First-principles data

| compound | case | theory | remark | result |
|---|---|---|---|---|
| amorphous indium zinc oxide with an atomic In:Zn ratio of 2:1 | O atom (neighbours Zn at 1.92 Å (which has 4 O), Zn at 2.02 Å (5 O), In at 2.15 Å (5 O), In at 2.23 Å (6 O)), defect-free, quenched sample 7 | r²SCAN | not checked against measurements; a learned potential made the glass | initial-state O 1s binding-energy shift (relative to its element's mean in the defect-free film) 0.34 eV |
| the aqueous cleavage of the Zr-N bond of Zr(OH)3-NH2 (a cluster model of the oxidised surface of a nitride of Zr) by HCl | 3 further explicit waters, etchant at 1 mol/L, its parts already together, a path on which the metal first binds the new group | ωB97M-V/C-PCM//B3LYP-D4 | this method missed its lab check; the change with temperature is unreliable; the metal has fewer neighbors than in many solids, so may react far more easily than its film; the metal may hold too few waters; ωB97M-V's barriers on metals are below measured ones | log10 of the Eyring rate per bond in s⁻¹ (80 °C, 1 mol/L of preassociated etchant) 5.7 |
| amorphous indium gallium oxide with an atomic In:Ga ratio of 2:1 | O atom (bonded to 3 In and 1 Ga at 2.08 to 2.15 Å), defect-free, quenched sample 8 | r²SCAN | such values missed their lab check; a learned potential made the glass | quadrupole coupling C_Q of ¹⁷O -2.64 MHz; field-gradient asymmetry η 0.60 |
| OH/H-terminated AlN(101̄0) (one OH on each top-layer Al, one H on each top-layer N) | surface O atom (bonded to H and Al, and to Al of the adsorbate; donating an H bond to O; level with the adsorbate-free surface's top heavy atom) beside intact adsorbed AlMe2Cl, coverage 1.08 per nm² | PBEsol ΔSCF on r2SCAN+rVV10 geometries | its lab check passed, but had no case like this; the surface is metastable, as it has a lower form | core-level O 1s binding energy (from the vacuum level of the adsorbate-free surface, calibrated to one measured line) 537.10 eV |
| Mo(C6H6)2 adsorbed on Mo(321) | - | RPBE//rev-vdW-DF2 | the same calculation in rev-vdW-DF2 missed its lab check; an adsorbate's ring lies on the surface, and has nearly left its metal | adsorption energy (negative if bound) -2.62 eV |
| CdTe (F-43m) at a substitutional In doping level of 9.0×10²⁰ cm⁻³ (Cd-site dopant fraction x = 6.25%) | periodic array of neutral dopants, at the undoped r2SCAN+rVV10 lattice, no spin-orbit coupling | r²SCAN | not checked against measurements; its carriers are neither clearly free nor bound | share of the conduction band edge on In 14 %; spin splitting of the conduction band edge (minority minus majority) 0.112 eV |
| amorphous indium gallium zinc oxide with an atomic ratio of In:Ga:Zn = 2:1:3 | Ga atom (bonded to 4 O; 3.29 Å from the defect) at an O vacancy (charge +2; the missing O was bonded to 1 Ga and 2 Zn; nearest metals Zn at 2.0 Å, Ga at 2.4 Å, Zn at 2.7 Å, Zn at 2.8 Å and Ga at 3.3 Å) | r²SCAN | such values missed their lab check; a learned potential made the glass; includes a lasting rearrangement of the glass | quadrupole coupling C_Q of ⁷¹Ga 9.3 MHz; field-gradient asymmetry η 0.83 |
| LiNbO3-type lithium tantalate | substitutional vanadium on the Ta site | r²SCAN | - | unpaired electrons (charge -3) 3; local moment on the V atom (charge +3, in its PAW sphere) -0.03 μB; local moment on the V atom (charge -1, in its PAW sphere) 0.95 μB; local moment on the V atom (charge -2, in its PAW sphere) 1.77 μB; local moment on the V atom (charge -3, in its PAW sphere) 2.31 μB |
| [Y(C₂H₃O₂)(H₂O)₆]2+ = [Y(C₂H₃O₂)(OH)(H₂O)₅]+ + H+ (aqueous) | ligand, in any protonation state: acetate | r2SCAN-D4/SMD//B3LYP-D4 with 12 explicit outer waters | the same calculation in ωB97M-V/SMD missed its lab check; the method's mean absolute error on like measurements is 2.6 log units | pKa at 25 °C 5.4 |
| NiSi(010) surface step SiF₂N(CH₃)₂(ad) → SiFN(CH₃)₂(ad) + F(ad) (Ni/Si-terminated, cell edges b < a < c) | - | harmonic transition-state theory on optB88-vdW//rev-vdW-DF2 | the same calculation in rev-vdW-DF2 missed its lab check on barriers | log10 of the forward rate constant in s⁻¹ (200 °C) 7.3; log10 of the forward rate constant in s⁻¹ (300 °C) 8.3; log10 of the forward rate constant in s⁻¹ (400 °C) 8.9; log10 of the backward rate constant in s⁻¹ (300 °C, per site at unit coverages) 4.6 |
| the reaction SiF4* → SiF3* + F* on Ru/Si-terminated CsCl-type RuSi(110) precovered with 3.1 Cl per nm² | 0.97 nm² cell | r2SCAN+rVV10//rev-vdW-DF2 | the same calculation in rev-vdW-DF2 missed its lab check on clean surfaces' barriers; DFT didn't follow the whole path | activation barrier from the adsorbed reactant 0.82 eV; reverse activation barrier from the separately adsorbed products 1.18 eV; energy of the transition state relative to the gas-phase reactant 0.49 eV |
| α-cristobalite SiO2(101) with 4.9 single silanols per nm² | band of the symmetric Mo-Cl stretch of Cl bonded to Mo (one mode per cell) at the reacting site before the step O-MoCl4* + H2S → O-MoCl3(SH)* + HCl (earlier: MoCl5 binds at O-H and loses Cl as HCl), 1.6 nm² cell | r2SCAN+rVV10 | not checked against measurements | infrared intensity (per cell, field normal to the surface) 14 km/mol |
| amorphous indium gallium zinc oxide with an atomic ratio of In:Ga:Zn = 1:3:6 | O atom (bonded to 2 In and 2 Zn; 3.18 Å from the defect) at interstitial H (charge +1; as a hydroxyl; nearest metals Zn at 2.4 Å, Zn at 2.4 Å, Zn at 2.5 Å, In at 2.8 Å and Ga at 2.8 Å) | r²SCAN | such values missed their lab check; a learned potential made the glass; includes a lasting rearrangement of the glass | quadrupole coupling C_Q of ¹⁷O -3.30 MHz; field-gradient asymmetry η 0.31 |
| gaseous PH2(NEtMe) | name: (ethylmethylamino)phosphine | binary-encounter-Bethe (BEB) theory on Hartree-Fock orbitals with an ωB97M-V threshold | this method missed its lab check | peak total electron-impact ionization cross section 14.5 Å² |
| bixbyite-structure In₂O₃(111) fluorinated to 3.4 F per nm² | ligand transfer F* + SiCl3(CH3) → Cl* + SiFCl2(CH3), which hands Cl to a top In atom (originally bonded to 3 O and 3 F), 1.78 nm² cell | rev-vdW-DF2//r2SCAN+rVV10 | not checked against measurements; the reagent may bind far more strongly at the surface's O | adsorption energy before reaction (negative if bound) -0.37 eV |
| EtOH adsorbed on bare diamond(100), with symmetric dimers (2×1) | coverage 0.99 per nm², reacted: split into C2H5O (on C) and H (on C), 1 O-H bond opened | r2SCAN+rVV10 | this method missed its lab check; other products may be lower | reactive adsorption energy from the gas (negative if exothermic) -3.58 eV |